DFT results

When Ca4Fe14O25 (space group R32) (elements: metals) is calculated with r²SCAN+U, the minimum anti-site pair energy is 0.86 eV.